Ag3Te (space group #221), (111) slab, 9.8 Å thick film by MS-PBEl (remark: doubtful: it includes the strain energy of another functional's geometry) => surface energy 0.42 J m-2
Cd2Zn4S2Te3Se (space group #8) by HSE06 => energy relative to the composition-weighted average of CdZn2STe2 and CdZn2SSe2 in their P3m1 forms 5.264 meV per atom
ScHfSn (space group P4/nmm) by OFR2 (remark: doubtful: it includes the strain energy of another functional's geometry) => formation energy from the elements -0.54 eV per atom
CaAg4P2 (space group #136), (001) slab, 6.1 Å thick film by PBEsol => surface energy 0.96 J m-2
MgCd2HgSe4 (space group #25), Cl incorporated on the Se sublattice (next to 2 Cd and 2 Hg), substituted fraction x = 1/16 by HSE06 => computed largest spacing between adjacent energy levels near the Fermi level 1.451 eV, computed E_LUMO − E_HOMO 0.000 eV
TaNbCN (space group #156), neutral vacant C site (site 3 of 3), relative to the pure elements, supercell of 48 atoms by MACE-MPA-0 (machine-learned potential) => formation energy E_f 0.09 eV
AgAlSe2 (space group #84), Si incorporated on the Al sublattice, substituted fraction x = 1/8 by r2SCAN+rVV10 => net μ_spin per cell 1 Bohr magnetons, maximum site-projected spin moment 0.231 Bohr magnetons
KNaPtTe2 (space group Cmc21), Cl substituting for Te (7-fold site), 1 in 12 by MACE-MPA-0 (machine-learned potential) => substitution energy E_sub -0.43 eV